Calculated properties

Crystal	System	Method	Remark	Result
thermal ALD of TiSi2 on Si/Ti-terminated C54-TiSi2(131) (axes a < b < c) from Ti(N(CH3)2)2Cl2, then SiH4, then H2	doses: 10 Pa for 2 s then 100 Pa for 10 s then 100 Pa for 10 s, with 5 s purges	a mean-field microkinetic model on RPBE//rev-vdW-DF2 (worse than guessing on published processes)	this model missed its lab check; growth from the precursor alone may be false; the model has no sink for the precursor's carbon, so any that stays limits growth; some by-products' volatility is assumed; saturation is unsure, as dense layers rebuild the surface; no growth of TiSi2; that may be false, as this functional puts deposition too far uphill	net Si growth per cycle (100 °C) 0.00 atoms/nm²; net Ti growth per cycle (100 °C) 0.00 atoms/nm²; net Si growth per cycle (200 °C) 0.00 atoms/nm²; net Ti growth per cycle (200 °C) 0.00 atoms/nm²; net Si growth per cycle (300 °C) 0.085 atoms/nm²; net Ti growth per cycle (300 °C) 0.042 atoms/nm²
thermal ALD of ZrSi2 on Si-terminated ZrSi2(021) (axes c < a < b) from ZrBr4, then Si2H6	doses: 10 Pa for 2 s then 100 Pa for 10 s, with 5 s purges	a mean-field microkinetic model on optB88-vdW//rev-vdW-DF2 (worse than guessing on published processes)	this model missed its lab check; some by-products' volatility is assumed; no growth of ZrSi2; that may be false, as this functional puts deposition too far uphill	net Si growth per cycle (100 °C) 0.00 atoms/nm²; net Zr growth per cycle (100 °C) 0.00 atoms/nm²; net Si growth per cycle (200 °C) 0.0079 atoms/nm²; net Zr growth per cycle (200 °C) 0.00 atoms/nm²; net Si growth per cycle (300 °C) 0.12 atoms/nm²; net Zr growth per cycle (300 °C) 0.062 atoms/nm²
thermal ALD of Ti5Si3 on Si/Ti-terminated Ti5Si3(0001) from TiCpCl3, then SiH2I2	doses: 10 Pa for 2 s then 100 Pa for 10 s, with 5 s purges	a mean-field microkinetic model on RPBE//rev-vdW-DF2 (worse than guessing on published processes)	this model missed its lab check; the model has no sink for the precursor's carbon, so any that stays limits growth; no growth of Ti5Si3; that may be false, as this functional puts deposition too far uphill	net Si growth per cycle (100 °C) 0.00 atoms/nm²; net Ti growth per cycle (100 °C) 0.00 atoms/nm²